First-principles data

Formula, Symmetry, Case, Theory, Remark, Result
monoclinic hafnium oxide, P2₁/c, "Nb–Sr complex (Nb_Hf–Sr_Hf), charge 0, spin 1/2, about C1 symmetry, nucleus: Hf with 7 O at 2.03 to 2.22 Å, 3.08 Å from the atom with the most spin", HSE06, this charge is never the stable one; the isotropic part lacks core polarization, principal ¹⁷⁷Hf hyperfine value (smallest in size) -6.64 MHz; principal ¹⁷⁷Hf hyperfine value (middle in size) -6.75 MHz; principal ¹⁷⁷Hf hyperfine value (largest in size) -7.69 MHz
rhombohedral lanthanum aluminate, -, Y replacing Al, r2SCAN with HSE06 band edges + a polaron self-interaction correction, such peaks were too low in GaN, emission peak if radiative (electron capture at charge +1) 3.44 eV
gas-phase protonolysis TS for MoCl₂F₄ + HCl → MoCl₃F₃ + HF, -, singlet PES, ωB97X-D3(BJ), -, Mo-F distance (breaking bond) 2.09 Å; Mo-F Mayer bond order (breaking bond) 0.52; H-Cl distance (breaking bond) 1.45 Å; H-Cl Mayer bond order (breaking bond) 0.60; Mo-Cl distance (forming bond) 2.72 Å; Mo-Cl Mayer bond order (forming bond) 0.61
O vacancy with added H near the amorphous SiO₂/amorphous InGaZnO₄ interface, -, 1.5 Å from interface 2 on the amorphous SiO₂ side, r2SCAN, one site in one model; not checked against measurements, binding energy (positive if bound) relative to a free H atom (charge +1 before and after) 3.89 eV
rhodium silicide, Pnma, "P at a vacancy trap on the Rh sublattice, P with 5 Rh and 3 Si neighbors, one Si leaving its site to form the antisite Si_Rh, incl. vacancy formation, μ_P from PH₃ consumed and H₂ released, μ_Rh from pure Rh", RPBE on rescaled r2SCAN geometries, not checked against measurements, solution energy (without zero-point energy) 3.06 eV; solution energy (with zero-point energy from r2SCAN) 2.90 eV
iridium oxide, P4₂/mnm, "Ag replacing Ir, chemical-potential range limited by precipitation of the pure elements or by vacancies forming spontaneously, without other compounds as competing phases", RPBE on r2SCAN geometries, not checked against measurements, "solution energy (Ir-rich, Ag from bulk Ag) 2.49 eV; solution energy (O-rich, Ag from bulk Ag) 0.66 eV"
amorphous Ga-Zn mixed oxide with a molar Ga-to-Zn ratio of 1:5, -, "Ga atom (with a share of the trapped electrons; neighbours O at 1.88, 1.90 and 1.91 Å; nearest metal Ga at 2.55 Å; 1.47 Å from the defect) at an O vacancy (charge 0; the missing O was bonded to 2 Ga and 1 Zn; nearest metals Ga at 1.5 Å, Ga at 1.5 Å, Zn at 2.1 Å, Zn at 3.0 Å and Zn at 3.4 Å)", LAK on r2SCAN geometries, such values missed their lab check; a learned potential made the glass, quadrupole coupling C_Q of ⁷¹Ga -14.6 MHz; field-gradient asymmetry η 0.72
amorphous SiO2 with 4.1 F per nm², -, "ligand transfer F* + GaCl3 → Cl* + GaFCl2, which hands Cl to a top Si atom (originally bonded to 3 O and 1 F), 1.45 nm² cell", HSE06-D3(BJ)//r2SCAN+rVV10, "not checked against measurements; one patch of a glass that a learned potential made; the surface is metastable, as it has a lower form", "adsorption energy before reaction (negative if bound) -0.75 eV; reaction energy (from the separated reactants to the separated products) 0.89 eV; reaction energy (from the separated reactants to the adsorbed products, before desorption) -0.07 eV; desorption energy of the gaseous product 0.96 eV"